Calculated properties

Task: estimate the r2SCAN meta-GGA result for the neutral V_Ni defect in orthorhombic GaNi2AgF8 (Cmmm) (24-atom cell).
Answer: mean outward shift of the defect site's first shell of neighbours 0.216 Å and largest shift of a host atom 0.352 Å